Calculated properties

ZnGaInO4 [#10], N–vacancy complex (NO–VIn), ordered cations, ground-state configuration in each charge state | DD-r2SCAN (remark: its two charges lie on unlike sites or axes; not checked against measurements) | transition level above valence band (+1/0) 2.79 eV | pressure coefficient of the transition level's height above the valence band (+1/0) 9 meV/GPa | pressure coefficient of the transition level's depth below the conduction band (+1/0) 14 meV/GPa
the 180° domain wall on (100) in polar orthorhombic (Pca21) HfO2, with the tetragonal pattern kept and the polar layers in register, at +1% biaxial strain across the polar axis | r2SCAN+rVV10 (remark: not checked against measurements) | calculated band gap (of a single domain, on the supercell's k-mesh) 5.0 eV | calculated band gap (with the walls, on the supercell's k-mesh) 4.8 eV | valence band edge relative to a single domain's 0.05 eV | conduction band edge relative to a single domain's -0.08 eV
β-Si3N4(0001) with 6.0 NH2 and 6.0 NH per nm², band of the torsion of CH3 bonded to N (mixed with the rock of CH3 bonded to N; the higher in wavenumber of 2 such; 2 modes per cell) at the reacting site after the step N-H* + HfCp(NMe2)3 → N-Hf(C5H5)(NMe2)2* + HNMe2, 1.5 nm² cell | PBEsol (remark: not checked against measurements; the product may have lower forms; less sure, as it couples to atoms that were held; rough, from few k-points) | infrared intensity (per cell, summed over both in-plane directions) 42 km/mol
rutile (TiO2), Mn interstitial (Mn_i) | r2SCAN with HSE06 band edges (remark: a lower state may be missing; less sure for a partly filled d or f shell; a charge may not be stable; an unsure finite-size correction; the host's gap is unsure) | transition level above valence band (+7/+6) 0.06 eV | transition level below conduction band (+7/+6) 3.31 eV